{"compound": "wurtzite gallium nitride", "space_group": "P6₃mc", "system": "Zn_Ga–Zn_Ga center, charge -1, spin 1/2, about Cs symmetry, nucleus: Ga with 4 N at 1.92 to 1.95 Å, 3.7 Å from the atom with the most spin, mean of 2 alike", "method": "DD-PBE0 on HSE06 geometries", "nuclear quadrupole coupling constant (NQCC) of gallium-69 [MHz]": -6.53, "spin density integrated over the atom's Voronoi cell [electrons]": -0.002}